DFT results

the gas-phase reaction Ga(OEt) → Ga + OEt / PBE0-D3(BJ) / Ga-O bond length to the leaving ligand in the reactant: 1.790 Å / overall Wiberg-Mayer bond order between the leaving ligand and the rest of the complex: 1.01 / relaxed bond stiffness (inverse compliance) of the bond being cleaved: 279 N/m / sum of Bader atomic charges over the leaving ligand in the reactant: -0.68 e / bond snapping energy (electronic, unrelaxed fragments): 397 kJ/mol
gas-phase reaction GaH2(OEt) → GaH2 + OEt / PBE0-D3(BJ) / Ga-O bond length to the leaving ligand in the reactant: 1.776 Å / overall Wiberg-Mayer bond order between the leaving ligand and the rest of the complex: 0.90 / relaxed bond stiffness (inverse compliance) of the bond being cleaved: 369 N/m / sum of Bader atomic charges over the leaving ligand in the reactant: -0.64 e / bond snapping energy (electronic, unrelaxed fragments): 401 kJ/mol
the gas-phase reaction Ga(dmamp) → Ga + dmamp, dmamp: 1-dimethylamino-2-methyl-2-propoxo / PBE0-D3(BJ) / Ga-O bond length to the leaving ligand in the reactant: 1.853 Å / Ga-N bond length to the leaving ligand in the reactant: 2.421 Å / overall Wiberg-Mayer bond order between the leaving ligand and the rest of the complex: 1.15 / sum of Bader atomic charges over the leaving ligand in the reactant: -0.65 e / bond snapping energy (electronic, unrelaxed fragments): 453 kJ/mol
gas-phase reaction Ga(OEt)3 → Ga(OEt)2 + OEt / PBE0-D3(BJ) / Ga-O bond length to the leaving ligand in the reactant: 1.766 Å / overall Wiberg-Mayer bond order between the leaving ligand and the rest of the complex: 0.85 / relaxed bond stiffness (inverse compliance) of the bond being cleaved: 379 N/m / sum of Bader atomic charges over the leaving ligand in the reactant: -0.62 e / bond snapping energy (electronic, unrelaxed fragments): 372 kJ/mol